Calculations on an O atom (neighbours Ga at 1.87 Å (which has 4 O), In at 2.06 Å (3 O), In at 2.18 Å (5 O); 3.45 Å from the defect) at an O vacancy holding one H (charge 0; as H on metal; the missing O was bonded to 2 In and 1 Zn; nearest metals In at 1.6 Å, Zn at 2.4 Å, In at 2.4 Å, Ga at 3.0 Å and In at 3.7 Å) in reduced-density amorphous InGaZnO4 (ρ = 4.75 g cm⁻³) with LAK on r2SCAN geometries (remark: not checked against measurements; a learned potential made the glass; it may ionize in a larger cell; this form is never the stable one in HSE06) yield an isotropic hyperfine interaction constant of the ¹⁷O nucleus of -49.8 MHz, a ¹⁷O hyperfine tensor eigenvalue closest to zero of -41.3 MHz, an intermediate-magnitude principal component of the oxygen-17 hyperfine interaction of -41.6 MHz and a principal ¹⁷O hyperfine coupling constant of largest magnitude of -66.3 MHz.